1. Cd2HgS2Se [Imm2]: PBEsol (remark: doubtful: the gap is so narrow that the bands may be inverted) hole mass (harmonic mean over directions) 0.080 m_e
2. NiIn2SnO6 [P-6m2], +3.6% biaxial (0001) strain at constant perpendicular cell length: LDA+U (remark: doubtful: the k-mesh, or the interpolation on it, may be too coarse) density of states within about 0.2 eV of the Fermi level 0.123 states/eV per atom
3. ordered W0.125Mo0.875N [Cm], under 9 GPa pressure: MACE-MPA-0 (machine-learned potential) (remark: doubtful) volume 9.7 Å³/atom
4. Sr2InNbO6 [P4/mmm]: LAK calculated band gap 0.61 eV
5. WReO6 [Cmmm]: PBEsol calculated band gap 0.00 eV
6. Ca2ZrSnO6 [P4/mmm], with the lattice vectors of Pb2ZrSnO6: HSE06@PBE calculated smallest direct gap 4.274 eV
7. ordered Hf1.5Ti0.5N [Cc]: PBE volume 14.7 Å³/atom
8. InAl5N6 [Cm], under uniaxial strain of -1.5% in the [100] direction: PBEsol electron effective mass 0.29 m_e